DFT results

compound  space group  case  method  remark  result
gas-phase reaction LaCp3 → LaCp2 + Cp  -  -  r2SCAN-D4//PBE0-D3(BJ)  not checked against measurements  bond dissociation enthalpy at 298 K 396.6 kJ mol⁻¹
bare ruthenium(0001)  -  reaction [C3H8N]* + Hf(NMe2)4 → NMe2* + [C3H8N]Hf(NMe2)3* (Hf(NMe2)4 = tetrakis(dimethylamido)hafnium) at a full inhibitor layer of trimethylamine (bound by NMe3 → C3H8N* + ½ H2; 3.2 per nm²), less one molecule per cell,, 1.57 nm² supercell, gas pressure 10 Pa  transition-state theory on rev-vdW-DF2//r2SCAN+rVV10  not checked against measurements; from a constrained structure, not a true saddle; the product can fall back, so it assumes a further step that takes 1 s; with estimated vibrations  log10 of the net turnover frequency in s⁻¹ at 150 °C, neglecting competing reactions -17.3; log10 of the net turnover frequency in s⁻¹ at 250 °C, neglecting competing reactions -17.8; log10 of the net turnover frequency in s⁻¹ at 350 °C, neglecting competing reactions -18.1
wurtzite AlN(0001) film sandwiched between two Pt(111) electrodes under short-circuit boundary conditions  -  thickness = 12 cation planes, misfit strain applied to the fcc Pt electrodes, abrupt interfaces and a single domain assumed  LDA on r2SCAN+rVV10 geometries  the same calculation in r2SCAN+rVV10 missed its lab check; an electrode reconstructed; includes any change in the interface's bonding  n-type Schottky barrier for P away from the electrode relative to P toward it 0.10 eV
zinc-blende SiGe  -  P on the Si site next to H at an interstitial site, ordered alloy, q = 0, C3v  r2SCAN meta-GGA  may depend on the cell's size and k-points  length of the defect's P-H bond 1.491 Å; total spin moment m_spin 0 Bohr magnetons
amorphous oxide with a metal composition of In:Ga:Zn = 4:2:3  -  O atom (bonded to 1 Ga and 2 Zn; 2.37 Å from the defect) at interstitial H (charge +1; as a hydroxyl; nearest metals Zn at 2.5 Å, Zn at 2.7 Å, Zn at 2.8 Å, In at 2.9 Å and Ga at 3.6 Å)  r2SCAN meta-GGA  such values missed their lab check; a learned potential made the glass  ¹⁷O quadrupolar coupling constant C_Q 4.72 MHz; η_Q 0.28
4H-SiC  P63mc  S on Si's site, on the quasi-cubic site of Si, net spin 0 μB at charge +2 and 1 μB at charge +1  HSE06 hybrid DFT  the same atoms are lower as another defect; such energies were too low in their lab check  vertical electron photoionization energy of the defect in charge state +1 2.34 eV; vertical optical emission energy, defect to valence band, charge +1 before capture 0.80 eV
amorphous In-Ga-Zn oxide (In:Ga:Zn = 1:3:6)  -  Ga atom (bonded to 4 O; 3.15 Å from the defect) at an O vacancy holding one H (charge +1; as H on metal; the missing O was bonded to 1 In and 2 Zn; nearest metals Zn at 1.9 Å, In at 2.1 Å, Zn at 2.4 Å, Zn at 3.0 Å and Zn at 3.0 Å)  r2SCAN meta-GGA  such values missed their lab check; a learned potential made the glass  gallium-71 quadrupolar coupling C_Q 10.7 MHz; η_Q 0.38
gas-phase dissociation AlH2(SMe) → AlH2 + SMe  -  -  B2GP-PLYP-D3(BJ)//ωB97X-D3(BJ)  not checked against measurements  bond strength (BDE, 0 K) 3.85 eV
the gas-phase dissociative electron attachment e⁻ + LaMe2 → LaMe⁻ + CH3  -  -  r2SCAN-D4//ωB97X-D3(BJ)  not checked against measurements  thermochemical threshold at 0 K 1.78 eV
bare tungsten(110)  -  tetrakis(dimethylamido)hafnium adsorbed on a full inhibitor layer of 2,2,6,6-tetramethyl-3,5-heptanedione (enol) (bound by Hthd → C11H19O2* + ½ H2; 1.3 per nm²), 1.48 nm² supercell, gas pressure 10 Pa  transition-state theory on rev-vdW-DF2//r2SCAN+rVV10  not checked against measurements; with estimated vibrations  log10 of the equilibrium site occupancy (fraction of sites) by the intact molecule at 250 °C, neglecting reactions -9.2
oxygen vacancy in an O-excess (1.8 nm⁻²) stack of amorphous SiO₂ between Mo(110) electrodes  -  1.6 Å from the outermost atomic plane of the electrode at interface 2, coordinated by 3 Mo and 1 Si, 8.9×10¹³ cm⁻²  GGA-PBEsol  one site in one model; only metastable here  number of electrons transferred from the defect to the electrode (Bader) 0.45
an O vacancy near the interface of HfO2 on Si(001)  -  0.3 Å into the amorphous HfO2 from interface 1, the upper (001) face of Si against HfO2, total charge 0, reaction: among the atoms of the O vacancy + H2, a step that breaks Si-H, Si-H and O-Hf and forms Si-H and Si-H  RPBE  one path at one site in one model; a more direct path may be much lower; not checked against measurements  TS energy referenced to the separated reactants, neutral site and gas-phase H₂ 1.40 eV
alpha-germanium selenide  -  Cu on the Ge site, chemical potentials referenced to the elemental phases  r2SCAN+rVV10 with HSE06 band edges  not checked against measurements  defect formation energy E^f for a mid-gap Fermi level 0.23 eV; lowest-formation-energy charge state at midgap -1 e
hydroxyl-terminated monoclinic ZrO₂(1̄11) with 4.5 bridging OH/nm², loaded with 4.5 HCl/nm²  -  cell area 1.33 nm²  r2SCAN+rVV10  a rebuilt layer, which a real surface needn't reach  vacuum-level shift ΔE_vac from the unmodified surface, with the slab-interior potential as reference 1.62 eV
La₂Rh₇  R3̄m, #166  r2SCAN lattice parameters and atomic positions  HSE06 hybrid DFT  -  ρ₀λ product along a (constant mean free path approximation) 10.8 ×10⁻¹⁶ Ω m²; ρ₀λ product along c (constant mean free path approximation) 21.8 ×10⁻¹⁶ Ω m²; ratio λ/⟨σ⟩ of mean free path to direction-averaged conductivity (constant λ) 13.0 ×10⁻¹⁶ Ω m²
reaction Ru(acac)* → Ru* + acac* on Al-terminated RuAl(100)  -  acac: acetylacetonate  rev-vdW-DF2  this method missed its lab check; no saddle, and the path may rise further; the top lies below the separated reactants or products  E_max(proposed path) − E(adsorbed reactant) 0.27 eV